formula	space group	case	functional	remark	⁹¹Zr Fermi contact term A_iso [MHz]
ordered Hf₀.₅Zr₀.₅O₂	Pc	pair made of an oxygen vacancy and a tungsten substitutional on hafnium, polar orthorhombic phase, Hf and Zr in alternate (001) planes, charge 0, spin 1, on the O site with 2 Hf and 2 Zr at a mean 2.19 Å, about C1 symmetry, nucleus: Zr with 7 O at 2.04 to 2.29 Å, 3.46 Å from the atom with the most spin	hybrid DFT (HSE06)	hardly checked against measurements for such a metal; the isotropic part is numerically unsure by about 3 MHz; the isotropic part lacks core polarization	-5.60
zircon (ZrSiO₄)	-	pair made of a fluorine substitutional on oxygen and an aluminum substitutional on silicon, charge -1, spin 1/2, about Cs symmetry, nucleus: Zr with 7 O at 2.16 to 2.34 Å and 1 F at 2.25 Å, with the most spin	hybrid DFT (HSE06)	hardly checked against measurements for such a metal; much of the isotropic part may be the PAW potential's error; the isotropic part is numerically unsure by about 3 MHz; the orbital term is left out, and may be large; the isotropic part lacks core polarization	167
monoclinic zirconium(IV) oxide	P2₁/c	pair made of a germanium substitutional on zirconium and a chlorine substitutional on oxygen, charge 0, spin 1/2, on the O site with 3 Zr at a mean 2.09 Å, about C1 symmetry, nucleus: Zr with 6 O at 2.05 to 2.24 Å and 1 Cl at 2.44 Å, 4.57 Å from the atom with the most spin	PBEsol on HSE06 geometries	this charge is never the stable one; the isotropic part is numerically unsure by about 3 MHz; the isotropic part lacks core polarization	-7.73